| compound | case | method | remark | ejection angle from the surface normal as the HfF4 clears the surface [deg] | lateral kinetic energy of HfF4 as it clears the surface [eV] | KE_rot + KE_vib of HfF4 as it clears the surface [eV] | Ek(slab) when the HfF4 gets clear of the surface [eV] | largest displacement of any substrate atom when the HfF4 fragment breaks free of the surface [Å] |
|---|---|---|---|---|---|---|---|---|
| fluorinated monoclinic HfO2(-111), with 18.3 F per nm² | recoil ejection of HfF from the surface, kick 25° from the outward normal at a random open azimuth to the group HfF as a whole, which has 3 Hf-O and 4 Hf-F bonds to the surface and whose Hf lies 1.78 Å below the highest atom, 1.31 nm² cell at 0 K, one trajectory after a recoil of 13.0 eV | r²SCAN molecular dynamics | may be off, as the trajectory didn't conserve energy well | 65 | 2.20 | 1.17 | 2.47 | 1.71 |